{"formula": "Cd₂PtZn", "sg": "#123", "xc": "GGA-PBEsol", "formation energy [eV/atom]": -0.12}
{"formula": "CuGaPCl", "sg": "I212121", "case": "+1% biaxial strain in the (100) plane", "xc": "GGA-PBEsol", "energy relative to the unstrained cell [meV/atom]": 0.281, "mean in-plane stress, positive in tension [GPa]": 0.568}
{"formula": "MgCd₇Se₃Te₅", "sg": "#8", "xc": "PET-OMAD-S (machine-learned potential)", "remark": "without LO-TO splitting", "highest zone-center phonon [cm-1]": 241}
{"formula": "Pb₄SSeTe₂", "sg": "#10", "xc": "PW91", "computed band gap [eV]": 0.61}
{"formula": "In₂CdF₄", "sg": "#139", "xc": "r²SCAN", "density [g/cm³]": 5.327, "mean distance to the nearest neighbour [Å]": 2.273, "lattice constant a [Å]": 4.425, "lattice constant c [Å]": 13.31, "mean distance from the Cd site to its 6 nearest neighbours [Å]": 2.224}
{"formula": "Ba₂GaTaO₆", "sg": "#123", "xc": "HSE", "computed smallest direct gap [eV]": 3.122}
{"formula": "CeNi2SiGe", "sg": "I4mm", "xc": "GGA-PBE", "lattice constant a [Å]": 4.088, "lattice constant c [Å]": 9.656, "density [g/cm³]": 7.372, "mean distance to the nearest neighbour [Å]": 2.490, "shortest distance from Ni to its first shell of neighbours [Å]": 2.313, "longest distance from Ni to its first shell of neighbours [Å]": 2.398}
{"formula": "Co4InPb4", "sg": "Fmmm", "xc": "GGA-PBE", "volume [Å³/atom]": 19.2}
{"formula": "Hf₂ZrGeO₈", "sg": "#10", "case": "(001)-plane biaxial strain: -1.5%", "xc": "r²SCAN", "hole mass (harmonic mean over directions) [m_e]": 1.999, "energy relative to the unstrained cell [meV/atom]": 5.545, "mean in-plane stress, positive in tension [GPa]": -4.833}
{"formula": "MgSnPbBr6", "sg": "P312", "case": "at 6 GPa", "xc": "GGA-PBEsol", "remark": "without LO-TO splitting", "highest zone-center phonon [cm-1]": 284}
{"formula": "Zn₆AlBi", "sg": "#166", "xc": "GGA-PBE", "density of states within about 0.2 eV of the Fermi level [states/eV per atom]": 0.359}
{"formula": "W₂MoS₆", "sg": "#8", "case": "(001)-plane biaxial strain: +2.4%", "xc": "PBE+D3(BJ)", "longest distance from W to its first shell of neighbours [Å]": 2.422, "strain normal to the (001) plane [%]": -0.649}
{"formula": "NbMo₂ReS₈", "sg": "#187", "xc": "PBE+D3(BJ)", "volume [Å³/atom]": 17.6}
{"formula": "TaMoCo₄", "sg": "#187", "xc": "GGA-PBEsol", "computed band gap [eV]": 0.00}
{"formula": "Tl₆SiGeF₁₄", "sg": "#65", "case": "(100)-plane biaxial strain: +2.4%", "xc": "r²SCAN", "lattice constant a [Å]": 10.93, "lattice constant b [Å]": 11.44, "lattice constant c [Å]": 6.048, "density [g/cm³]": 6.996, "mean distance to the nearest neighbour [Å]": 2.148, "shortest distance from Si to its first shell of neighbours [Å]": 1.700}
{"formula": "Sc₃GaAlN₅", "sg": "#107", "xc": "GGA-PBEsol", "formation energy [eV/atom]": -1.46}